{"formula": "gas-phase dissociative electron attachment e⁻ + MgCpBr → MgCp⁻ + Br", "xc": "ωB97M-V//ωB97X-D3(BJ)", "remark": "not checked against measurements", "thermodynamic energy threshold E_thr at 0 K [eV]": 3.26}
{"formula": "180° polarization domain wall on (10-10) in wurtzite-structure Al0.574Mg0.213Hf0.213N", "case": "IDB* (zigzag) domain wall, one random supercell of 216 sites, no configurational averaging", "xc": "r2SCAN+rVV10", "remark": "not checked against measurements", "EDW [mJ/m²]": 187, "average activation energy per unit wall area for moving a flat domain wall by one step [mJ/m²]": 243}
{"formula": "amorphous gallium-zinc oxide (2:1 Ga:Zn)", "case": "Ga atom (neighbours O at 1.82, 1.84 and 1.85 Å; nearest metal Ga at 2.75 Å; 1.92 Å from the defect) with the most spin in its sphere at an O vacancy holding one H (charge 0; as H on metal; the missing O was bonded to 3 Ga; nearest metals Ga at 1.6 Å, Ga at 1.9 Å, Ga at 2.1 Å, Ga at 3.6 Å and Ga at 3.6 Å)", "xc": "r²SCAN", "remark": "not checked against measurements; a learned potential made the glass; this method's Ga and In couplings were 30 to 70% too small in two measured radicals; the isotropic part lacks core polarization; this form is never the stable one in HSE06", "⁶⁹Ga isotropic hyperfine coupling constant [MHz]": 1329, "⁶⁹Ga principal HFCC (smallest in magnitude) [MHz]": 1268, "⁶⁹Ga hyperfine principal value (intermediate in magnitude) [MHz]": 1269, "principal ⁶⁹Ga HFCC (largest in magnitude) [MHz]": 1450}
{"formula": "amorphous InGaZnO4 with 6.9 OH per nm²", "case": "reaction Ru(tmm)(CO)3 → Ru(tmm)(CO)2* + CO (Ru(tmm)(CO)3 = tricarbonyl(trimethylenemethane)ruthenium) at a full inhibitor layer of (dimethylamino)trimethylsilane (bound by SiMe3(NMe2) + H* → SiC3H9* + C2H7N; 3.4 per nm²), less one molecule per cell,, 1.16 nm² cell, gas at 10 Pa", "xc": "transition-state theory on rev-vdW-DF2//r2SCAN+rVV10", "remark": "not checked against measurements; from a constrained structure, not a true saddle; one patch of a glass that a learned potential made; the slab has a lower form; with estimated vibrations", "Arrhenius activation energy for reaction from the adsorbed state (250 °C) [eV]": 2.50, "base-10 logarithm of the unimolecular rate constant from the adsorbed state in s⁻¹ at 250 °C": -11.0, "log10 of the back-reaction rate constant in s⁻¹ at 250 °C": 10.8, "log10 of the probability of reaction per gas-surface collision at 250 °C": -25.1}
{"formula": "2H-WSe2", "case": "point defect Ta_i", "xc": "r2SCAN+rVV10", "remark": "the spin is unsure; a lower state may be missing", "m_loc(Ta), q = 0, PAW-sphere projection [μ_B]": 0.23, "m_loc(Ta), q = -2, PAW-sphere projection [μ_B]": 0.18}
{"formula": "hafnium phosphide (HfP2)", "sg": "Pnma", "case": "r²SCAN geometry, b < a < c setting", "xc": "PBEsol + Boltzmann transport with a constant mean free path", "remark": "not checked against measurements", "transverse ordinary magnetoresistance Δρ/ρ0 (three-axis mean, B × mean free path = 100 T·nm) [%]": 2.7, "transverse ordinary magnetoresistance Δρ/ρ0 (three-axis mean, B × mean free path = 1000 T·nm) [%]": 100, "orbital contribution to the longitudinal magnetoresistance at Bλ = 100 T nm, averaged over x, y and z [%]": 1.1, "orbital contribution to the longitudinal magnetoresistance at Bλ = 1000 T nm, averaged over x, y and z [%]": 24}
{"formula": "Mo", "sg": "Im-3m", "xc": "r²SCAN", "remark": "not checked against measurements", "bulk ballistic G/A along [110] (T = 300 K) [×10¹⁵ S/m²]": 1.15}
{"formula": "gaseous BBr3(NH3)", "xc": "PBE0-D3(BJ)", "electric dipole moment [D]": 5.76, "HOMO energy level [eV]": -7.45, "calculated HOMO–LUMO gap [eV]": 6.38, "zero point energy [kJ/mol]": 124.0, "standard-state entropy at 298 K [J/(mol K)]": 365, "strongest IR band position (harmonic) [cm-1]": 977}
{"formula": "gas-phase reaction NbO(NEt2)3 → NbO(NEt2)2 + NEt2", "xc": "a collision-limit estimate on ωB97M(2)//PBE0-D3(BJ)", "remark": "not checked against measurements", "maximum possible log10 k∞ at 200 °C, k∞ in s⁻¹": -18.8, "maximum possible log10 k∞ at 300 °C, k∞ in s⁻¹": -11.9, "maximum possible log10 k∞ at 400 °C, k∞ in s⁻¹": -7.1}
{"formula": "AlMe3 adsorbed on bare amorphous Al2O3", "case": "molecularly adsorbed at 0.90 per nm²", "xc": "r2SCAN+rVV10", "remark": "one small patch, and a learned potential made the glass; at best metastable, as a reacted form is lower in r2SCAN+rVV10", "closest bonding distance of adsorbate C to surface Al [Å]": 2.05, "closest bonding distance of adsorbate Al to surface O [Å]": 1.80, "largest adsorption-induced change in Al-C bond length [Å]": 0.311}
{"formula": "formation of [Si(C2H4NO2)2(OH)3]⁻ and H2O from [Si(C2H4NO2)(OH)4]⁻ and C2H5NO2 in aqueous media", "case": "ligand, in any protonation state: glycinate", "xc": "PBE0-D3(BJ)/SMD//B3LYP-D4 with no outer waters", "remark": "not checked against measurements, and ωB97M-V/SMD's mean absolute error on binding constants is 8.1 log units", "logarithm of the equilibrium constant (log_10 K) at 25 °C": -3.4}
{"formula": "atomic Cl adsorbed on bare 4H-SiC(11-20)", "case": "0.93/nm² coverage", "xc": "rev-vdW-DF2//r2SCAN+rVV10", "remark": "the same calculation in r2SCAN+rVV10 missed its lab check", "adsorption energy, defined as E(adsorbate/surface) − E(surface) − E(free adsorbate) [eV]": -3.41, "adsorption energy with respect to 1/2 Cl2(g) [eV]": -1.99}
{"formula": "amorphous In-Ga oxide (In:Ga = 2:1)", "case": "Ga atom (bonded to 5 O; 3.84 Å from the defect) at an O vacancy (charge 0; the missing O was bonded to 4 In; nearest metals In at 1.9 Å, In at 2.1 Å, In at 2.2 Å, In at 2.6 Å and In at 3.6 Å)", "xc": "r²SCAN", "remark": "not checked against measurements; a learned potential made the glass; it may ionize in a larger cell; with the core hole its sign may differ", "Ga 1s binding energy shift in the initial-state approximation, relative to the Ga mean in the pristine film [eV]": -0.16, "Ga 1s binding energy shift in the initial-state approximation, relative to the same atom without the defect [eV]": 0.04}
{"formula": "transition state in the aqueous cleavage of the Si-H bond of SiH(GeH3)2-H (a cluster model of SiGe) by water", "case": "3 further explicit waters, in pure water, direct path with no adduct; at this point: Si-O forms, Si-H breaks and 4 H transfers", "xc": "ωB97M-V/SMD//B3LYP-D4", "Wiberg bond order between the central Si and the leaving H": 0.58, "partial charge on the central Si from IAO population analysis [e]": 0.56, "IAO atomic charge on the departing H atom [e]": -0.31, "Wiberg bond index of the forming Si–O bond": 0.45}
{"formula": "CH2NH* → CH2N* + H* on Pt(111)", "xc": "rev-vdW-DF2", "remark": "this method missed its lab check", "intrinsic activation energy of the surface step, from the adsorbed reactant [eV]": 1.29, "TS energy vs. gas-phase reactant [eV]": -0.27}
{"formula": "2H-MoS2", "case": "point defect Fe_Mo", "xc": "r2SCAN+rVV10 with HSE06 band edges", "remark": "less sure for a partly filled d or f shell; this method missed its lab check", "(0/+) thermodynamic transition level above the valence band edge [eV]": 0.21, "donor ionization energy (0/+) [eV]": 1.27, "acceptor ionization energy (-/0) [eV]": 0.73, "(-/0) thermodynamic transition level below the conduction band edge [eV]": 0.75}